{"compound": "OH-terminated amorphous SiO2 (4.1 OH nm⁻²)", "system": "etch step (*O)2Si(OH)2 + H2O(g) → (*O)Si(OH)3 + *OH (H2O breaking the Si-O back bond, with a neighbouring group of the surface as the proton's relay; once the site has reacted with 1 H2O), at the Si that starts bonded to O at 1.61, O at 1.63, O at 1.63 and O at 1.63 Å, whose 1.63 Å bond breaks, 1.45 nm² cell", "method": "transition-state theory on r2SCAN+rVV10", "remark": "this method missed its lab check on barriers; one patch of a glass that a learned potential made; one site of one small amorphous model; the surface is metastable, as it has a lower form", "log10 of the elementary-step rate per free surface site in s⁻¹ from the gas at p = 1 Torr and T = 250 °C": -9.1, "log10 of the elementary-step rate per free surface site in s⁻¹ from the gas at p = 1 Torr and T = 600 °C": -5.0, "log10 of the elementary-step rate constant in s⁻¹ from the adsorbed state at T = 25 °C": -18.0, "log10 of the elementary-step rate constant in s⁻¹ from the adsorbed state at T = 250 °C": -5.4, "log10 of the elementary-step rate constant in s⁻¹ from the adsorbed state at T = 600 °C": 1.2}
{"compound": "ruthenium metal", "space_group": "No. 194", "system": "molybdenum as a solute on the (0001) face, unreconstructed, with the B step (close-packed, with a triangular microfacet), on the vicinal (01-19) surface with terraces 10.5 Å wide on average, between A and B steps in turn, one Mo per 8.1 Å of step, with Mo as an adatom on the terrace, in an fcc hollow", "method": "PBEsol", "remark": "not checked against measurements; on a coarse k-mesh", "energy above the most favorable adatom position on the terrace [eV]": 0.48}
{"compound": "aqueous cleavage of the Si-O bond of SiH-O at a corner of the cage Si4O6, whose other corners bear H (a cluster model of hydrogen silsesquioxane) by F⁻", "system": "3 further explicit waters, etchant at 1 mol/L, associative path", "method": "ωB97M-V/SMD//B3LYP-D4", "remark": "this method missed its lab check; the change with temperature is unreliable; rough, as its top isn't a saddle", "Gibbs energy of activation at 80 °C taken as the largest increase from the reactants or any preceding minimum [kJ mol⁻¹]": 54.4, "log10 of the Eyring rate constant per bond (s⁻¹) at 80 °C and 1 M etchant": 4.8}
{"compound": "ZnInGaO4", "space_group": "R3m", "system": "Au on In's site, ordered model, charge +2, no free-carrier scattering, 1e20 defects/cm³", "method": "PBEsol (partly with r2SCAN force constants) + T-matrix and Boltzmann transport", "remark": "the same calculation in r2SCAN missed its lab check on dopants that give free carriers; the defect's scattering is probably a little low; the change in the bonds probably reaches beyond the atoms calculated; the real, disordered material conducts heat much less well", "average phonon-defect scattering rate at 0.5 THz [ns⁻¹]": 0.037, "average phonon-defect scattering rate at 1 THz [ns⁻¹]": 0.52, "average phonon-defect scattering rate at 1.5 THz [ns⁻¹]": 2.8, "average phonon-defect scattering rate at 2 THz [ns⁻¹]": 16, "average phonon-defect scattering rate at 3 THz [ns⁻¹]": 46, "average phonon-defect scattering rate at 4 THz [ns⁻¹]": 79}
{"compound": "amorphous Ga-Zn oxide (Ga:Zn = 5:1)", "system": "Ga atom (with a share of the trapped electrons; neighbours O at 1.88, 1.93 and 1.94 Å; nearest metal Ga at 2.47 Å; 2.36 Å from the defect) at interstitial H (charge -1; as a hydroxyl; nearest metals Ga at 2.4 Å, Ga at 2.4 Å, Zn at 2.9 Å, Ga at 2.9 Å and Ga at 3.3 Å)", "method": "LAK on r2SCAN geometries", "remark": "such values missed their lab check; a learned potential made the glass; metals trap two of the electrons, and in HSE06 such forms are almost never as stable as charge +1", "quadrupole interaction constant C_Q of the ⁷¹Ga nucleus [MHz]": -27.0, "electric-field-gradient (EFG) asymmetry η": 0.60}
{"compound": "LuTl3", "space_group": "No. 221", "system": "r2SCAN structure", "method": "r2SCAN + Boltzmann transport with a constant mean free path", "remark": "this method missed its lab check; the bands' parts of the mean Hall coefficient nearly cancel, so unequal scattering could change even its sign", "apparent charge-carrier density from the modulus of the mean Hall constant at 295 K [×10²² cm⁻³]": 35.9, "ratio of Hall mobility to mean free path (in nm) at 295 K [cm²/Vs]": 0.163}
{"compound": "the gas-phase reaction Sr(NH2)2 → Sr(NH2) + NH2", "method": "a collision-limit estimate on CCSD(T)//PBE0-D3(BJ)", "remark": "not checked against measurements", "log10 of the upper limit to the high-pressure-limit rate constant (s⁻¹) at 200 °C": -16.5, "log10 of the upper limit to the high-pressure-limit rate constant (s⁻¹) at 300 °C": -10.8, "log10 of the upper limit to the high-pressure-limit rate constant (s⁻¹) at 400 °C": -6.7}
{"compound": "3C-silicon carbide", "space_group": "No. 216", "system": "P interstitial, charge +5, no free-carrier scattering, 1e20 defects/cm³", "method": "r2SCAN + T-matrix and Boltzmann transport", "remark": "this method missed its lab check on dopants that give free carriers; the defect's scattering is probably a little low; may not be converged in the phonon mesh", "lattice thermal conductivity κL at 200 K [W/(m K)]": 408, "lattice thermal conductivity κL at 400 K [W/(m K)]": 196, "lattice thermal conductivity κL at 600 K [W/(m K)]": 134}
{"compound": "zircon-type hafnium orthosilicate", "system": "Si antisite on the Hf site, charge +2, spin 1, about C1 symmetry, nucleus: Si with 5 O at 1.70 to 1.91 Å and 1 Si at 2.52 Å, part of the defect, 2.68 Å from the atom with the most spin", "method": "r2SCAN on HSE06 geometries", "remark": "a lower, rearranged state exists; the isotropic part lacks core polarization", "isotropic hyperfine constant a(²⁹Si) [MHz]": 1.12, "silicon-29 dipolar hyperfine coupling constant (A∥ − A_iso)/2 [MHz]": -0.21}
{"compound": "gas-phase abstraction Ru(cymene)(chd) + H → Ru(cyclo[C(CH(CH3)2)CHCHC(CH2)CHCH])(chd) + H2", "system": "chd: 1,3-cyclohexadiene, cymene: p-cymene", "method": "transition-state theory with Eckart tunneling on PBE0-D3(BJ)//ωB97X-D3(BJ)", "remark": "not checked against measurements", "log10(k∞/cm³ molecule⁻¹ s⁻¹) at 100 °C": -12.3, "log10(k∞/cm³ molecule⁻¹ s⁻¹) at 200 °C": -12.1, "log10(k∞/cm³ molecule⁻¹ s⁻¹) at 300 °C": -11.8, "log10(k∞/cm³ molecule⁻¹ s⁻¹) at 400 °C": -11.7}
{"compound": "hydroxylated (0001) surface of α-Al2O3 with a bridging OH density of 15.3 nm⁻²", "system": "F atom (bonded to Al; one of 3 alike) of intact adsorbed AlF3, coverage 0.73 per nm²", "method": "r2SCAN on r2SCAN+rVV10 geometries", "ground-state Bader charge of F [e]": -0.86, "F Bader charge (core-hole state, incl. hole charge) [e]": 0.01, "increase in the adsorbate's Bader electron population with the core hole (an overestimate of the charge transfer)": 0.09, "initial-state F 1s CLS range over like atoms (max − min) [eV]": 0.45}
{"compound": "amorphous Si3N4 with 4.3 NH2 and 4.3 NH per nm²", "system": "reaction N-H* + HfCl4 → N-HfCl3* + HCl (first ligand exchange), 1.16 nm² cell", "method": "rev-vdW-DF2//r2SCAN+rVV10", "remark": "r2SCAN+rVV10 missed its lab check on barriers; a lower path may exist; its edge-sharing tetrahedra may be unusually reactive; one patch of a glass that a learned potential made", "surface reaction barrier from the adsorbed reactant, E_act [eV]": 1.15, "ETS relative to separated reactants [eV]": -0.69, "reverse activation energy from an intermediate [eV]": 0.25, "max(Ej − Ei) over all states i and later states j of the reaction path, including the desorbed state [eV]": 1.39}
{"compound": "silicon (111), monolayer hydrogen-terminated (one H per top Si atom), after 2.6 H per nm² are replaced by iodine", "system": "reaction H(surface) + HI(g) → I(surface) + H2(g), 1.15 nm² cell", "method": "HSE06//r2SCAN+rVV10", "remark": "r2SCAN+rVV10 missed its lab check on metals", "average reaction energy from zero to this coverage [eV]": -0.74, "incremental reaction energy, averaged from 0.9 per nm² up to this coverage [eV]": -0.73}
{"compound": "vacancy-compensated Gd-doped Hf0.5Zr0.5O2 (monoclinic, P21/c) with 12.5% Gd on cation sites and 3.12% vacancies on O sites", "system": "clamped to the polar phase's (001) plane at 0% biaxial strain, in its own lowest orientation, one quasi-random Hf14Zr14Gd4O62 cell", "method": "PBEsol", "remark": "not checked against measurements", "⟨ε^S⟩, static relative permittivity": 19.1, "static relative permittivity perpendicular to the film plane, strain held fixed, long axis along the normal and twofold axis lying in the plane": 16.6, "average ion-clamped dielectric constant ε∞": 5.01, "lowest principal static dielectric constant at constant strain": 16.4, "intermediate principal clamped static permittivity ε^S": 20.1, "maximum principal value of the clamped static dielectric tensor (constant strain)": 20.9}
{"compound": "P–Ir pair (neutral atoms, isolated)", "system": "lowest electronic state found, relative to the separate atoms", "method": "scalar-relativistic LDA", "remark": "not checked against measurements", "interatomic potential at 0.25 Å [eV]": 10662.0, "interatomic potential at 0.3 Å [eV]": 6806.8, "interatomic potential at 0.35 Å [eV]": 4564.2, "interatomic potential at 0.4 Å [eV]": 3166.9, "interatomic potential at 0.45 Å [eV]": 2241.2, "interatomic potential at 0.5 Å [eV]": 1613.8}
{"compound": "bare (-111)-oriented monoclinic HfO2 surface", "system": "one impact of a neutral 50 eV Ar atom, incident along the normal, on a line that passes 0.80 Å from O 1.2 Å below the top and 1.59 Å from Hf 1.2 Å below the top, slab at 0 K, depths below the host's highest atom, negative above it", "method": "r2SCAN molecular dynamics", "remark": "one trajectory, not a mean", "Ek(projectile) at t = 25.2 fs [eV]": 16.77, "Ek(projectile) at t = 30.4 fs [eV]": 13.43, "Ek(projectile) at t = 79.3 fs [eV]": 2.45, "Ek(projectile) at t = 173.9 fs [eV]": 1.47, "Ek(projectile) at t = 244.6 fs [eV]": 1.19, "Ek(projectile) at t = 384.7 fs [eV]": 0.41}
{"compound": "wurtzite AlN with Y on 25% of the cation sites, with the dopants confined to every second basal plane", "system": "stress-free, Al36Y12N48 cell", "method": "LDA", "remark": "the same calculation in r2SCAN+rVV10 missed its lab check", "kt^2 [%]": 9.1}
{"compound": "reaction Ta(N(CH3)2)3(NH3)* → Ta(N(CH3)2)3* + NH3* on N-terminated ε-TaN(10-11)", "method": "r2SCAN+rVV10//rev-vdW-DF2", "remark": "this method puts whole depositions too far uphill", "reaction energy at infinite separation of the adsorbed species [eV]": -1.04}
{"compound": "dissociation of an isolated WClBr2 molecule into WBr2 and Cl⁻ upon capture of a free electron", "method": "r2SCAN-D4//ωB97X-D3(BJ)", "remark": "not checked against measurements", "thermochemical onset at 0 K [eV]": 0.93}
{"compound": "amorphous In-Zn-O with In:Zn = 1:3", "system": "Zn atom (neighbours O at 1.94, 1.98 and 2.04 Å; nearest metal Zn at 2.82 Å; 1.9 Å from the defect) with the most spin in its sphere at an O vacancy (charge +1; the missing O was bonded to 1 In and 3 Zn; nearest metals Zn at 1.9 Å, Zn at 1.9 Å, Zn at 2.5 Å, In at 2.6 Å and In at 3.3 Å)", "method": "r2SCAN", "remark": "not checked against measurements; a learned potential made the glass; it may ionize in a larger cell; the isotropic part lacks core polarization; this form is never the stable one in HSE06", "⁶⁷Zn Fermi contact coupling constant [MHz]": 224, "smallest-magnitude principal value of the ⁶⁷Zn hyperfine tensor [MHz]": 215, "principal ⁶⁷Zn hyperfine coupling constant of intermediate magnitude [MHz]": 218, "⁶⁷Zn HFC tensor principal value of greatest magnitude [MHz]": 238}
{"compound": "Co substituting for Cu at the (112)[1-10] symmetric tilt grain boundary in θ-CuAl2", "system": "most stable site, one solute atom per 0.83 nm²", "method": "r2SCAN", "minimum Co-Al distance from the solute [Å]": 2.38, "minimum Co-Cu distance from the solute [Å]": 2.53, "Voronoi polyhedral volume of the Co solute atom [Å^3]": 11.6}
{"compound": "wurtzite AlN", "space_group": "P63mc", "system": "Zr on Al's site next to interstitial H, in its lowest form at each charge", "method": "HSE06", "remark": "the pair may not be bound; not checked against measurements", "trap level Et − Ev (2+/0) [eV]": 2.41, "pressure coefficient of the (+2/0) charge transition level with respect to the valence band edge [meV/GPa]": 2, "rate of change with pressure of EC − ET for the (+2/0) level [meV/GPa]": 41}
{"compound": "gas-phase reaction between MoO2I2 and BH3 yielding the addition product MoH(O)(BH2O)I2", "method": "PW6B95-D3(BJ)//ωB97X-D3(BJ)", "remark": "not checked against measurements; one step's saddle wasn't found in DFT", "H(TS) − ΣH(isolated starting reactants) at 298 K for step 2 of 2 on the singlet path [kJ mol⁻¹]": -68.8}
{"compound": "brookite TiO2(001) (Pbca, free-standing slab, 6 cation layers)", "system": "indexed on a 9.2 × 5.4 × 5.1 Å cell, with 2 × (O replaced by 2 F) on each face per 50 Å² cell", "method": "r2SCAN+rVV10", "remark": "not checked against measurements", "avg. O bond length (O CN = 3, lower-E_vac side) [Å]": 1.97, "average Bader charge of O bonded to 3 cations at the surface with the lower vacuum level [e]": -1.16}
{"compound": "bare Mo(110) surface", "system": "recoil ejection of Mo from the surface, kick along the outward normal to the Mo atom, which has 10 Mo-Mo bonds to the surface and is outermost, 0.84 nm² cell at 0 K, one trajectory after a recoil of 8.041 eV", "method": "r2SCAN molecular dynamics", "surface-normal KE of Mo (t = 138.38 fs) [eV]": 1.06, "surface-normal KE of Mo (t = 174.38 fs) [eV]": 0.73, "surface-normal KE of Mo (t = 216.38 fs) [eV]": 0.57}
{"compound": "the Σ83 (735)[11-2] symmetric tilt grain boundary in bcc W", "method": "LAK + Landauer transport", "remark": "the same calculation in r2SCAN missed its lab check", "ASR (area-specific resistance) [fΩ m²]": 1.59, "⟨R⟩, average electron reflection probability [%]": 53.6, "Landauer conductance per unit area [×10¹⁵ S/m²]": 0.3367}
{"compound": "the reaction Co(CH3)Cl* → CoCl* + CH3* on Al/Co-terminated CoAl(110)", "method": "optB88-vdW//rev-vdW-DF2", "remark": "the same calculation in rev-vdW-DF2 missed its lab check", "Ea from the adsorbed reactant [eV]": 0.09}
{"compound": "gas-phase dissociative electron attachment e⁻ + SbH2(NHMe) → SbH2 + NHMe⁻", "method": "B2GP-PLYP-D3(BJ)//ωB97X-D3(BJ)", "remark": "not checked against measurements", "thermochemical onset at 0 K [eV]": 1.94}
{"compound": "gas-phase dissociative electron attachment e⁻ + TiCp(OMe)2 → Ti(OMe)2 + Cp⁻", "method": "ωB97M-V//ωB97X-D3(BJ)", "remark": "not checked against measurements", "thermochemical onset at 0 K [eV]": 2.24}
{"compound": "formation of 2 O* from surface-bound O2 on the (111) facet of Ir with PF3 already adsorbed at an areal density of 2.9 nm⁻²", "system": "1.03 nm² cell", "method": "rev-vdW-DF2", "remark": "not checked against measurements", "reaction energy at infinite separation of the adsorbed species [eV]": -2.25}
{"compound": "bromellite (beryllia)", "system": "Be-site vacancy next to the H interstitial, in its lowest form at each charge", "method": "HSE06", "remark": "not checked against measurements", "relaxation volume ΔV_rel of the +1 charge state, Fermi energy at the valence band edge [Å^3]": 3.5, "relaxation volume for q = +1, EF at the CBM [Å^3]": 11.5, "strain derivative of the defect formation energy, dE_f/dε, for biaxial tension in the (001) plane, q = +1, EF at the VBM [meV/%]": -18, "rate of change of the formation energy with uniaxial-stress tensile strain along [100], q = +1, Fermi energy at the valence band edge, lowest value over orientations [meV/%]": -19, "max ∂E_form/∂ε for [100] uniaxial stress, tension positive, maximum taken over orientations, charge state q = +1, εF = VBM [meV/%]": 4}
{"compound": "unsupported 6-cation-layer ZrO2 (001) slab cleaved from the tetragonal P42/nmc phase", "system": "indexed on a 3.6 × 3.6 × 5.2 Å cell, with 1 × (3 O replaced by 2 N) on each face per 26 Å² cell", "method": "r2SCAN+rVV10", "remark": "not checked against measurements; it may have no barrier to the lower form; only metastable", "⟨q_Bader⟩ of cations in cation layer 1 (surface layer = 1, average of both faces) [e]": 2.36, "⟨q_Bader⟩ of cations in cation layer 2 (surface layer = 1, average of both faces) [e]": 2.62, "⟨q_Bader⟩ of cations in cation layer 3 (surface layer = 1, average of both faces) [e]": 2.68}